We ran GGA-PBEsol on Al<sub>2</sub>GaIn<sub>5</sub>Te<sub>8</sub> (space group C2, #5) and found that its volume is 30 Å³/atom. We ran PET-OMAD-S (machine-learned potential) on GeIn<sub>2</sub>Sc<sub>2</sub>Se<sub>8</sub>Sn (space group C222, #21) and found that its volume is 24 Å³/atom.